r2SCAN+SOC predicts that W<sub>4</sub>Nb(110) in C2/m, #12 (8.5 Å thin film) has a near-Fermi-level density of states (DOS, window half-width ≈ 0.2 eV) of 0.745 states/eV per atom.
HSE06 predicts that AlCu<sub>6</sub> in R-3m, #166 has a near-Fermi-level density of states (DOS, window half-width ≈ 0.2 eV) of 0.233 states/eV per atom.